SrMgSbCl (R-3m), carriers: holes by HSE06 without spin-orbit coupling, averaged at 300 K, over all directions → average effective mass of holes in HSE06 neglecting spin–orbit interaction 0.96 m0
triclinic Mg7Be15In2Te24 (P1), carriers: both by HSE06 without spin-orbit coupling, averaged at 300 K, over all directions → average effective mass of holes in HSE06 neglecting spin–orbit interaction 0.72 m0